Simulation summary

Compound & Symmetry & System & Functional & Remark & IP [eV] & observed \\
\hline
(11-20)-oriented Ga4P2AsSb surface & No. 160 & 8.1 Å film & GGA-PBE & - & 4.97 & - \\
(10-10)-oriented wurtzite indium(III) arsenide surface & No. 186 & 7.5 Å film & WC & - & 4.93 & InAs (F-43m): ionisation energy 5.42 eV \\
(100)-oriented In2GaN3 surface & No. 36 & 5.2 Å film & PBE0@PBE & - & 6.12 & - \\
PbSbAsO6 & P312 & (11-20) surface, 5.2 Å film & HSE06@PBE & - & 8.03 & - \\
CuTlSe2 & I-42d & (110) surface, 8.3 Å film & GGA-PBEsol & - & 4.93 & - \\
stishovite (silicon dioxide) & - & (100) slab, 8.5 Å film & RPBE & - & 8.57 & SiO2 (amorphous): ionisation energy 9.4 eV \\
cadmium antimonide (CdSb) & No. 61 & (010) slab, 8.3 Å film & HSE & - & 4.85 & - \\
(11-20)-oriented Ga3PAsSb surface & No. 156 & 4.1 Å film & GGA-PBEsol & - & 5.20 & - \\
rock-salt LaAs & Fm-3m & (001) surface, 9.2 Å film & r²SCAN & - & 3.80 & - \\
Pb3SSe2 & P-3m1 & (11-20) surface, 4.3 Å film & r²SCAN & - & 5.03 & - \\
ordered In0.5Ga0.5Se & No. 156 & free-standing 2D crystal, 1 layer & PBE+D3(BJ) & doubtful & 6.05 & - \\
(11-20)-oriented Rb2PtC2 surface & No. 164 & 11.0 Å film & GGA-PBEsol & - & 2.06 & - \\
(110)-oriented B1 calcium sulphide surface & - & 10.0 Å film & AM05 & - & 4.25 & - \\
hafnium germanate (HfGeO4) & No. 65 & (100) slab, 9.8 Å film & GGA-PBE & - & 7.67 & - \\
silver tantalate (AgTaO3) & No. 167 & (11-20) slab, 5.5 Å film & LDA & - & 5.92 & - \\
potassium yttrium tetrafluoride (KYF4) & - & (11-20) surface slab, about 8 Å thick (on the ordered crystal's own axes), with Cs for the outermost K & LDA & - & 7.69 & - \\